Ag-Cu compound Ag7Cu (space group Fm-3m, no. 225), at the lattice parameters of Pt7Cu / GGA-PBEsol / density of states within about 0.2 eV of the Fermi level 0.270 states/eV per atom
Pb3ZrTiSnO9 (space group Cm, no. 8), biaxially strained by -1.5% in the (010) plane / r²SCAN / longest distance from Sn to its first shell of neighbours 2.095 Å / strain normal to the (010) plane 1.019 %
Ba6AlSbP (space group P-6, no. 174) / r²SCAN / density 4.594 g/cm³ / mean distance to the nearest neighbour 3.433 Å / lattice constant a 8.857 Å / lattice constant c 5.339 Å / mean distance from the P site to its 9 nearest neighbours 3.545 Å
gamma-Si3N4 (space group Fd-3m, no. 227) / revTPSS / onset of strong absorption (10 per μm) 5.790 eV / reflectance at 589 nm 16.15 % / refractive index at 589 nm 2.344 / extinction coefficient at 589 nm 0.000 / refractive index at 193 nm 3.056 / extinction coefficient at 193 nm 0.356 [expt.: Si3N4 (amorphous): refractive index = 2.05 (298 K)]
Pt-Ag compound PtAg3 (space group Pm-3m, no. 221) / LDA / density of states within about 0.2 eV of the Fermi level 0.340 states/eV per atom / mean Fermi velocity 8.476 10⁵ m/s
Ga3AlPAs3 (space group P3m1) / r²SCAN / formation energy -0.50 eV per atom
In2PSb (space group P-4m2, no. 115), P = 6 GPa / vdW-DF3-opt2 / density of states within about 0.2 eV of the Fermi level 0.380 states/eV per atom / mean Fermi velocity 10.03 10⁵ m/s
C14H8S6 (space group P21/c, no. 14), P = 2 GPa / HSE06+D3(BJ) / calculated band gap 1.51 eV
Sc4PTeSeS (space group P2/m, no. 10) / PET-OMAD-S (machine-learned potential) (remark: without LO-TO splitting) / highest zone-center phonon frequency 355 cm⁻¹
Ni-Ru-Al compound Ni4Ru3Al (space group Pmmm, no. 47), biaxially strained by -1.5% in the (001) plane / PET-OMAD-S (machine-learned potential) / energy relative to the unstrained cell 5.983 meV/atom / mean in-plane stress, positive in tension -5.542 GPa
PdCo3SiGe3 (space group Cm), -2.4% biaxial strain in the (100) plane / HLE17 / density of states within about 0.2 eV of the Fermi level 0.510 states/eV per atom
In4GeBi2Te (space group I-42m, no. 121) / GGA-PBEsol / lowest optical phonon at the zone centre (negative if imaginary) 27.53 cm⁻¹